HSE06 ΔSCF on r2SCAN+rVV10 geometries gives a C atom (bonded to 3 H and C) of intact adsorbed Si(nPr)Cl3 on hydroxyl-covered monoclinic ZrO<sub>2</sub>(-111) with a bridging OH density of 4.5 × 10¹⁴ cm⁻² (0.75 nm⁻² coverage) (remark: not checked against measurements; partly dissociated, with a bond stretched by over 18%; at best metastable, as a reacted form is lower; a bond of the surface opens) a core-level C 1s binding-energy shift (relative to C bonded to 3 H and C in gaseous Si(nPr)Cl3) of -1.49 eV.
PBEsol ΔSCF on r2SCAN+rVV10 geometries gives a C atom (in a molecule with no bond to the surface; bonded to 3 H and O; C-O 1.39 Å; one of 3 alike) of intact adsorbed Hf(OMe)4 on α-cristobalite SiO<sub>2</sub>(101) surface with 2.4 OSi(CH3)3 and 2.4 OH groups per nm² (0.61 nm⁻² coverage) (remark: not checked against measurements; one of several forms of this termination) a C 1s binding energy shift relative to C bonded to 3 H and O in gas-phase Hf(OMe)4 of -0.49 eV.
r2SCAN ΔSCF on r2SCAN+rVV10 geometries predicts that a C atom (bonded to 3 H and O; one of 4 alike) of intact adsorbed Ti(OMe)4 on clean (0001)-oriented α-Al<sub>2</sub>O<sub>3</sub> surface (0.73 nm⁻² coverage) (remark: not checked against measurements) has a core-level C 1s binding-energy shift (relative to C bonded to 3 H and O in gaseous Ti(OMe)4) of -0.21 eV, an initial-state part of the C 1s shift (relative to C bonded to 3 H and O in gaseous Ti(OMe)4) of 0.67 eV and a final-state (screening) part of the C 1s shift (relative to C bonded to 3 H and O in gaseous Ti(OMe)4) of -0.88 eV.
PBEsol ΔSCF on r2SCAN+rVV10 geometries gives a C atom (bonded to 2 H, N and C) of intact adsorbed (3-aminopropyl)triethoxysilane on Ru(0001) with one hcp-bound O atom per four top-layer Ru atoms (2×2 periodicity) (0.57 nm⁻² coverage) (remark: not checked against measurements) a core-level C 1s binding-energy shift (relative to C bonded to 2 H, N and C in gaseous APTES, after adding the adsorbate-free surface's work function) of 0.19 eV.
r2SCAN ΔSCF on r2SCAN+rVV10 geometries predicts that a C atom (bonded to 3 H and C) of intact adsorbed EtCOOH on bare Ge(100), with buckled dimers (p(2×2)) (coverage 0.78 per nm²) (remark: not checked against measurements) has a C 1s chemical shift relative to C bonded to 3 H and C in gas-phase EtCOOH of -0.74 eV, an initial-state part of the C 1s shift (relative to C bonded to 3 H and C in gaseous EtCOOH) of 0.80 eV and a final-state (screening) part of the C 1s shift (relative to C bonded to 3 H and C in gaseous EtCOOH) of -1.54 eV.
r2SCAN ΔSCF on r2SCAN+rVV10 geometries gives a C atom (in C12H29N3Ta; bonded to 3 H and C; one of 7 alike) of the adsorbed product of the step N-H* + Ta(NtBu)(NEt2)3 → N-Ta(NtBu)(NEt2)2* + HNEt2 on (0001) surface of β-Si<sub>3</sub>N<sub>4</sub> with NH<sub>2</sub> and NH coverages of 6.0 and 6.0 nm⁻² (0.67 nm⁻² coverage) (remark: not checked against measurements; the product may have lower forms) a core-level C 1s binding-energy shift (relative to C bonded to 3 H and C in gaseous Ta(NtBu)(NEt2)3, C-C 1.53 Å) of -0.68 eV, an initial-state part of the C 1s shift (relative to C bonded to 3 H and C in gaseous Ta(NtBu)(NEt2)3, C-C 1.53 Å) of 0.01 eV and a final-state (screening) part of the C 1s shift (relative to C bonded to 3 H and C in gaseous Ta(NtBu)(NEt2)3, C-C 1.53 Å) of -0.69 eV.
r2SCAN ΔSCF gives a C atom (bonded to 5 Ti at 2.01 to 2.13 Å; 2.1 Å from the defect's centre; 2.0 Å into the electrode from the electrode's outer plane) at a Ti vacancy (in the electrode's outer plane) in a stack of Ti<sub>3</sub>AlC(001)/monoclinic HfO<sub>2</sub>(001)/Ti<sub>3</sub>AlC(001) (remark: atoms' shifts narrowly missed their lab check; one small model of the interface; atoms move off their sites; the stack's own moments are left out) a XPS binding-energy shift of C 1s from the same atom's defect-free value of -0.29 eV.
r2SCAN ΔSCF gives substitutional carbon on the boron site adjacent to the hydrogen interstitial in cubic BN (#216) (charge -2, atom: C with 1 H at 1.03 Å, 2 N at 1.47 Å and 1 B at 1.59 Å, part of the defect) (remark: such values missed their lab check) a C 1s core-level binding energy shift relative to substitutional C on the N site in charge state -1 of 2.16 eV, a C 1s initial-state CLS vs. C_N (q = -1) of 2.18 eV and a final-state relaxation contribution to the C 1s BE shift (reference: C on the N sublattice at charge -1) of -0.02 eV.